When CaO4S (P6222) is measured, the density is 2.61 g/cm³ (γ). When CaO4S (anhydrite, Cmcm) is measured, the shear modulus is 29.1 GPa, the Young's modulus is 79 GPa, the Poisson's ratio is 0.28 (isotropic polycrystalline average) and the bulk modulus is 56 GPa. We ran r2SCAN on CaO4S (P6_222) and found that its rigidity modulus is 37.4 GPa, its E is 94.4 GPa, its Poisson's ratio is 0.26, its density is 2.55 g cm⁻³, its bulk modulus (K) is 65.5 GPa and its universal elastic anisotropy index is 0.14.